Simulation summary

Q: What does PBEsol+DMFT give for the (110) surface of CoCu2Al2 (space group I4mm) (6.3 Å film)?
A: The long-time d-shell moment in the paramagnet (maximum over sites) is 0.785 μ_B, the maximum instantaneous local moment of a d shell is 1.536 μ_B and the quasiparticle mass renormalisation is 1.883.

Task: estimate the PBEsol+DMFT result for a 2D sheet of rhombohedral VZr₃Se₈ (space group R3̄m) (2 layers thick).
Answer: long-time d-shell moment in the paramagnet (maximum over sites) 1.320 μ_B, maximum instantaneous local moment of a d shell 2.079 μ_B and quasiparticle mass renormalisation 2.078

Task: estimate the PBEsol+DMFT result for a Fe(Ge) center in orthorhombic GeSe (site fraction 1/16).
Answer: long-time d-shell moment in the paramagnet (maximum over sites) 3.840 μ_B and maximum instantaneous local moment of a d shell 3.872 μ_B

Q: What does PBEsol+DMFT give for the (110) face of tetragonal Al₂CuCoRu₂ (space group P4/mmm) (4.1-Å-thick slab)?
A: The long-time d-shell moment in the paramagnet (maximum over sites) is 0.648 μ_B, the maximum instantaneous local moment of a d shell is 1.548 μ_B and the quasiparticle mass renormalisation is 1.681.

Task: estimate the PBEsol+DMFT result for a sheet of TiCl2.
Answer: long-time d-shell moment in the paramagnet (maximum over sites) 0.053 μ_B and maximum instantaneous local moment of a d shell 1.557 μ_B

Task: estimate the PBEsol+DMFT result for the (100) surface of BaFeSi3 (space group I4mm) (8.5 Å film).
Answer: long-time d-shell moment in the paramagnet (maximum over sites) 1.884 μ_B, maximum instantaneous local moment of a d shell 2.318 μ_B and quasiparticle mass renormalisation 2.339

Q: What does PBEsol+DMFT give for Ru substituting for Li in Li2O (space group Fm-3m) (1 in 32)?
A: The long-time d-shell moment in the paramagnet (maximum over sites) is 2.682 μ_B and the maximum instantaneous local moment of a d shell is 2.741 μ_B.

Task: estimate the PBEsol+DMFT result for rhombohedral Nb₂Ta₃Hf₂C₇ (space group R3̄m).
Answer: long-time d-shell moment in the paramagnet (maximum over sites) 0.068 μ_B and maximum instantaneous local moment of a d shell 1.653 μ_B